DFT results

## Sn2PtS3Se3 (Cm)
DFT (r2SCAN) results
direction-averaged hole mass m_h (harmonic mean): 0.659 m_0

## Mg4P2O (I4/mmm)
MACE-MPA-0 (machine-learned potential) results
volume: 15.6 Å3/atom

## ReNb2S2Se4 (P3m1)
rVV10 results
formation energy: -0.61 eV per atom

## chalcopyrite MgSiN2 (I-42d), +3% biaxial strain in the (001) plane, other dimensions held
vdW-DF2 results
strain energy: 21.44 meV per atom
half-trace of the in-plane stress tensor (compression negative): 9.908 GPa